compound	space group	system	theory	result
beta-Ga2O3	C2/m	(110) surface, 12.0 Å film	PBE	mean distance to the nearest neighbour 1.858 Å; distance between the film's outermost nuclei 11.39 Å; shortest distance between two atoms 1.815 Å
tetragonal tin(II) oxide	-	sheet, thickness 1 layer	r2SCAN+rVV10	mean distance to the nearest neighbour 2.221 Å; height between the outermost atoms 2.363 Å; lattice constant a 3.760 Å